compound & space group & case & theory & remark & highest phonon wavenumber at q = 0 (without LO–TO splitting) [cm^-1] \\
\hline
Ga3PAsSb & P3m1 & - & PET-OMat-S (machine-learned potential) & without LO-TO splitting & 335 \\
MoPd7 & P-6m2 & - & DFT-HSE06 & without LO-TO splitting & 231 \\
Pt2Al3 & P-3m1 & under uniaxial strain of -2.4% in the [0001] direction & DFT-r2SCAN & without LO-TO splitting & 390 \\
Hf2Mg2C & R-3m & - & PET-MAD-S 1.6 (machine-learned potential) & without LO-TO splitting & 592 \\
double perovskite LiLa2TaO6 & - & - & MACE-MPA-0 (machine-learned potential) & without LO-TO splitting & 712 \\
NpFe2Si2 & I4/mmm & +3% biaxial strain in the (001) plane & DFT-PBEsol & without LO-TO splitting & 431 \\
Zn3Hg2SeTe4 & R3m & - & SevenNet-0 (machine-learned potential) & without LO-TO splitting & 165 \\
HgMg3S3Te & R3m & - & PET-MAD-S 1.6 (machine-learned potential) & without LO-TO splitting & 368 \\
YPt2NiGa4 & R-3m & - & DFT-PBEsol & without LO-TO splitting & 222 \\
TaPt6Ge & P4/mmm & - & PET-MAD-S 1.6 (machine-learned potential) & without LO-TO splitting & 171 \\
NbRu2Al & P4/mmm & - & DFT-PBEsol & without LO-TO splitting & 373 \\
Nb2Ru3 & I4/mmm & - & MACE-MPA-0 (machine-learned potential) & without LO-TO splitting & 228 \\
HfTa & Pm-3m & -1.5% biaxial strain in the (001) plane & HSEsol & without LO-TO splitting & 137 \\
NbMoAgAl5 & Pmm2 & - & DFT-PBEsol & without LO-TO splitting & 375 \\
Cd4HgZnS6 & P3m1 & - & Stillinger-Weber (force field) & without LO-TO splitting & 441 \\
Ti3MoRu2 & P4/mmm & - & SevenNet-0 (machine-learned potential) & without LO-TO splitting & 235 \\
SnCdS2 & P-3m1 & - & DFT-r2SCAN & without LO-TO splitting & 244 \\
Na2Zn2SbAs & P-4m2 & - & SevenNet-l3i5 (machine-learned potential) & without LO-TO splitting & 182 \\
Pd2PtAuZn & Cmcm & - & PET-OMat-S (machine-learned potential) & without LO-TO splitting & 212 \\
CaF2-type NiSi2 & - & +1.5% (001) biaxial strain & DFT (LDA) & without LO-TO splitting & 358 \\
Zr2MnFeIr2Al2 & P-4m2 & - & PET-OMat-S (machine-learned potential) & without LO-TO splitting & 324 \\
CsAg2AuS2 & C2/c & - & MACE-MPA-0 (machine-learned potential) & without LO-TO splitting & 356 \\
LiGe2P3 & Imm2 & - & DFT-PBEsol & without LO-TO splitting & 464 \\
B4NP2As & P3m1 & - & GFN1-xTB (tight binding) & without LO-TO splitting & 903 \\
Pt2Ni2GeSi & P4mm & - & DFT-HSE06 & without LO-TO splitting & 435 \\
Hf5TiC4N2 & C2/m & - & PET-OMat-S (machine-learned potential) & without LO-TO splitting & 704 \\
FeCuNi3 & Imm2 & - & PET-OMat-S (machine-learned potential) & without LO-TO splitting & 266 \\
KLuTe2 & R-3m & - & DFT-r2SCAN & without LO-TO splitting & 148 \\
Pb3S2Se & C2/c & - & PET-OMAD-S (machine-learned potential) & without LO-TO splitting & 199 \\
Ca2CPNIBr & Pm & - & MACE-MPA-0 (machine-learned potential) & without LO-TO splitting & 1946 \\
ordered Sn1.5Si0.5Pb & P3m1 & - & PET-OMAD-S (machine-learned potential) & without LO-TO splitting & 300 \\
Mn3Co4Pb & P4/mmm & - & SevenNet-l3i5 (machine-learned potential) & doubtful: it relaxed to a cell whose proportions differ from the given one's by over 8%; without LO-TO splitting & 270 \\